Simulation summary

crystal & symmetry & system & method & remark & result \\
\hline
o-HfO₂ & Pca2₁, orthorhombic & complex formed by a vacancy on the O sublattice and Hf-site Y (V_O–Y_Hf), charge +2, spin 1/2, on the O site with 3 Hf at a mean 2.10 Å, about C1 symmetry, nucleus: O with 3 Hf at 2.03 to 2.18 Å, 4.95 Å from the atom with the most spin & DD-PBE0 on HSE06 geometries & the electron may be partly the host's own & Fermi contact hyperfine coupling a_iso of ¹⁷O -3.10 MHz; anisotropic part b of the ¹⁷O hyperfine interaction (A∥ = a_iso + 2b) -3.67 MHz; ¹⁷O nuclear quadrupole coupling e²Qq/h 1.76 MHz; site spin magnetisation (Voronoi-cell integration) 0.020 electrons \\
ordered Hf₀.₅Zr₀.₅O₂ & Pc, monoclinic & complex formed by Hf-site Y and Hf-site W (Y_Hf–W_Hf), polar orthorhombic phase, Hf and Zr in alternate (001) planes, charge -1, spin 1, about C1 symmetry, nucleus: O with 1 W at 2.04 Å, 1 Hf at 2.13 Å and 1 Zr at 2.15 Å, 2.04 Å from the atom with the most spin & HSE06 & - & Fermi contact hyperfine coupling a_iso of ¹⁷O 2.04 MHz; anisotropic part b of the ¹⁷O hyperfine interaction (A∥ = a_iso + 2b) 2.41 MHz; ¹⁷O nuclear quadrupole coupling e²Qq/h 2.79 MHz; ηQ 0.79; site spin magnetisation (Voronoi-cell integration) 0.078 electrons; spin-up minus spin-down s occupation in the atom's PAW sphere -0.001 electrons \\